Calculated properties

- Cs4HfO4 (space group P21/c): G0W0 with the Bethe-Salpeter equation (from r²SCAN) energy of the lowest-lying direct excitonic state at the G₀W₀+BSE level 4.42 eV, calculated exciton binding energy included in the optical gap 0.62 eV
- monoclinic Mg₂Ge₃O₈ (space group C2/m): G0W0 with the Bethe-Salpeter equation (from r²SCAN) energy of the lowest-lying direct excitonic state at the G₀W₀+BSE level 6.23 eV, calculated exciton binding energy included in the optical gap 0.45 eV
- Ruddlesden-Popper Sr₂TiO₄ (space group I4/mmm): G0W0 with the Bethe-Salpeter equation (from r²SCAN) energy of the lowest-lying direct excitonic state at the G₀W₀+BSE level 3.90 eV, calculated exciton binding energy included in the optical gap 0.42 eV
- orthorhombic TeO₂ (space group P2₁2₁2₁): G0W0 with the Bethe-Salpeter equation (from r²SCAN) energy of the lowest-lying direct excitonic state at the G₀W₀+BSE level 4.52 eV, calculated exciton binding energy included in the optical gap 0.34 eV